DFT results

K2Ba3Sr2Ca (space group R3m) | DFT-PBE | formation energy: 0.1 eV/atom